{"formula": "amorphous InGaZnO4 (cooled at 3 K/ps)", "case": "O atom (bonded to 2 In and 1 Ga at 1.82 to 2.16 Å) (the higher in coupling of 2 such), defect-free, quenched sample 2", "xc": "r2SCAN meta-GGA", "remark": "such values missed their lab check; a learned potential made the glass", "quadrupole coupling C_Q of ¹⁷O [MHz]": 5.30, "field-gradient asymmetry η": 0.52}
{"formula": "surface reaction CHCH2CHC_ads → CCH2CHC_ads + H_ads on single-crystal Rh(211)", "xc": "rev-vdW-DF2", "remark": "not checked against measurements", "reaction energy (each species adsorbed separately) [eV]": -0.42}
{"formula": "wurtzite gallium(III) nitride", "case": "vacancy on the N sublattice, charge +2, spin 1/2, about C3v symmetry, nucleus: N with 4 Ga at 1.88 to 2.00 Å, 3.3 Å from the atom with the most spin, mean of 3 alike", "xc": "HSE06 hybrid DFT", "remark": "this charge is never the stable one", "net p spin on the atom (in its PAW sphere) [electrons]": 0.014}
{"formula": "F_O in amorphous In-Ga-Zn-O (In:Ga:Zn = 1:1:2)", "case": "O site originally coordinated by Ga (1.83 Å) and three Zn (1.95, 1.97 and 2.05 Å)", "xc": "r2SCAN meta-GGA", "remark": "a learned potential made the glass; not checked against measurements; one site in one model", "transition level below conduction band (+1/-1) [eV]": -0.85}
{"formula": "a-HfO2 with an OH site density of 6.7 sites/nm²", "case": "reaction O-H* + Hf(MeCp)2Me(OMe) → O-Hf(MeCp)2Me* + MeOH (Hf(MeCp)2Me(OMe) = methoxo(methyl)bis(methylcyclopentadienyl)hafnium) at a full inhibitor layer of trimethoxy(propyl)silane (bound by Si(nPr)(OMe)3 + H* → SiC5H13O2* + CH4O; 2.5 per nm²), less one molecule per cell,, A = 1.19 nm² per cell", "xc": "rev-vdW-DF2//r²SCAN+rVV10", "remark": "not checked against measurements; one patch of a glass that a learned potential made; the separated products may be too high", "reaction energy (from the separated reactants to the separated products) [eV]": 1.10}
{"formula": "the reaction CCHO* → CCO* + H* on Ru(10-15)", "xc": "RPBE//rev-vdW-DF2", "activation barrier from the adsorbed reactant [eV]": 0.73}
{"formula": "perovskite compound PbTiO3", "case": "orthorhombic Amm2 film, (001) epitaxy, isotropic in-plane strain 0%, pseudocubic b ≥ a", "xc": "r²SCAN+rVV10", "remark": "not checked against measurements", "mean polar displacement of Ti along a [Å]": 0.178, "mean polar displacement of Ti along b [Å]": 0.178, "mean polar displacement of Ti along c [Å]": 0.000}
{"formula": "SiH2N(C(CH3)(NCH3))(CH3) adsorbed on Sc/Si-terminated ScSi(010) (axes c < a < b)", "xc": "rev-vdW-DF2", "remark": "this method missed its lab check; the program warned about an electronic state", "formation energy (against CH4(g), NH3(g), SiH4(g) and H2(g)) [eV]": 2.12}